DFT results

MgYCu4 in F-43m, Ni substituting for Cu, 1 in 16
functional: HSE
remark: doubtful
ΔE_sub: 0.1 eV

Li₄BaAs₂ in R3̄m, Si_As defect, on 1 of 14 sublattice sites
functional: r²SCAN
ΔE_sub: 3.1 eV

α-chromium metal, Pb_Cr defect, on 1 of 32 sublattice sites
functional: r2SCAN+rVV10
remark: doubtful: it includes the strain energy of another functional's geometry
ΔE_sub: 3.2 eV

Zn₃STe₂ in C222, Cd_Zn defect (next to 4 Te), on 1 of 12 sublattice sites
functional: GGA-PBEsol
ΔE_sub: 0.2 eV

In₂Al₃BAs₆ in Cm, Ga_In defect (site 2 of 2), on 1 of 6 sublattice sites
functional: PET-MAD-S 1.6 (machine-learned potential)
ΔE_sub: -0.3 eV

CaGe₂O₅ in P1̄, Cr_Ca defect, on 1 of 4 sublattice sites
functional: r²SCAN
ΔE_sub: 4.3 eV

Zr₆CuTe₂ in P31m, Cl_Te defect, on 1 of 12 sublattice sites
functional: GGA-PBEsol
ΔE_sub: 1.4 eV

Fe₇Co in Fmmm, Pt_Co defect, on 1 of 4 sublattice sites
functional: GGA-PBEsol
remark: doubtful
ΔE_sub: 0.0 eV

wolframite-type GaTaO4 in P2/c, Ag substituting for Ta, 1 in 8
functional: GGA-PBEsol
ΔE_sub: 12.3 eV

Mg2C in Fm-3m, W substituting for Mg, 1 in 32
functional: MACE-MPA-0 (machine-learned potential)
ΔE_sub: -0.4 eV

ScAg3Zn2 in P63/mmc, W substituting for Sc, 1 in 6
functional: HSE
ΔE_sub: 3.9 eV

kesterite copper zinc tin sulfide, Fe_Zn defect, on 1 of 4 sublattice sites
functional: GGA-PBEsol
ΔE_sub: 1.1 eV

NbPdSi in Pnma, Pt_Pd defect, on 1 of 8 sublattice sites
functional: r²SCAN
ΔE_sub: -0.5 eV

lead diselenide (PbSe₂) in I4/mcm, Ge_Se defect, on 1 of 16 sublattice sites
functional: GGA-PBEsol
ΔE_sub: 1.3 eV

PdAl₅ in I4/mcm, Sn_Al defect (9-fold site), on 1 of 40 sublattice sites
functional: r²SCAN
ΔE_sub: 0.5 eV

NbRhPtCu in I4̄m2, Pd_Rh defect, on 1 of 8 sublattice sites
functional: GGA-PBEsol
ΔE_sub: 0.1 eV

iron distannide (FeSn₂) in Fmmm, As_Fe defect, on 1 of 12 sublattice sites
functional: r2SCAN+rVV10
remark: doubtful: it includes the strain energy of another functional's geometry
ΔE_sub: 1.8 eV

Sc₇In in Fm3̄m, Hf_Sc defect (next to 2 In and 10 Sc), on 1 of 28 sublattice sites
functional: HSE
ΔE_sub: 0.3 eV

AgCu₂MnSe₄ in I4̄2m, Cd_Ag defect, on 1 of 4 sublattice sites
functional: GGA-PBEsol
ΔE_sub: -1.0 eV

fcc palladium, W_Pd defect, on 1 of 27 sublattice sites
functional: AM05
remark: doubtful: it includes the strain energy of another functional's geometry
ΔE_sub: -1.5 eV

In5P2AsSb2 in F222, Fe substituting for In (next to 4 Sb), 1 in 15
functional: MACE-MPA-0 (machine-learned potential)
ΔE_sub: 1.3 eV

Ca₃Ir₂Ga in R3̄c, Si_Ga defect, on 1 of 4 sublattice sites
functional: r2SCAN+SOC
remark: doubtful: it includes the strain energy of another functional's geometry
ΔE_sub: -0.6 eV

AgBi₃S₅ in C2/m, Sb_Bi defect (site 1 of 3), on 1 of 18 sublattice sites
functional: GGA-PBEsol
ΔE_sub: 0.3 eV

CaGa₄O₇ in C2/c, Hg_Ga defect (site 2 of 2), on 1 of 8 sublattice sites
functional: HSE
remark: doubtful: it includes the strain energy of another functional's geometry
ΔE_sub: 6.7 eV